Simulation summary

NbBeB in #194 / DFT-r2SCAN / r2SCAN electron-phonon resistivity at 300 K in the lowest-resistivity direction 10.89 μΩ cm / resistivity ratio of the least conductive to the most conductive direction at the r2SCAN level 1.04 / phonon-limited resistivity at 77 K from the Ziman formula (r2SCAN) 0.76 μΩ cm / temperature coefficient of the phonon-limited resistivity at 300 K 0.48 % per K / Drude mean free time of electrons at 300 K from the r2SCAN functional 51.1 fs / intraband plasma energy at the r2SCAN level 2.93 eV
Ti2Os in Cmcm / linear response in PBEsol / electron-phonon coupling constant 0.42
AlB2-type zirconium diboride / r2SCAN, quasi-harmonic to first order / direction-averaged linear expansion coefficient α<sub>L</sub>(300 K) computed with the r2SCAN functional 5.1 10⁻⁶/K / average linear thermal expansion coefficient from 300 to 1000 K calculated with r2SCAN 6.8 10⁻⁶/K / average Grüneisen parameter at 300 K (r2SCAN) 1.38; vs experimental value: linear thermal expansion coefficient 5.9 10⁻⁶/K (300 to 1300 K)
Cu<sub>6</sub>P<sub>2</sub>S in #164 / PBEsol, at 300 K with vibrations / vibrationally corrected PBEsol equilibrium volume at 300 K 13.68 Å³ per atom
KCu<sub>2</sub>BeS<sub>3</sub> in #25 / DFT-r2SCAN / r2SCAN resistivity of a square wire of width 8 nm at 300 K 68.8 μΩ cm
HgZnAsO<sub>4</sub> in #2 / DFT-HSE06 / calculated minimum vertical gap between the valence and conduction bands 3.39 eV
SnPO<sub>3</sub>F (tin(II) monofluorophosphate) in #14 / r2SCAN+rVV10 / D<sub>calc</sub> 4.14 g/cm3 / ΔE vs. competing phases -26 meV per atom / cohesive energy 5.02 eV/atom
ZnMoN2 in P63/mmc / an optimally tuned hybrid (PBE-based) / SR exact-exchange weight from optimal tuning 6.0 % / Wannier spread Ω of the orbital used for tuning 3.49 Å²